First-principles data

1. L12 Pd3Au (Pm-3m), +1% biaxial strain in the (110) plane: PW91 (remark: doubtful) average electron speed at the Fermi level 2.452 10⁵ m/s
2. TaPb2ScO6 (Amm2, no. 38), uniaxial strain ε = -0.5% along [001]: PBEsol0 calculated minimum vertical band gap 4.484 eV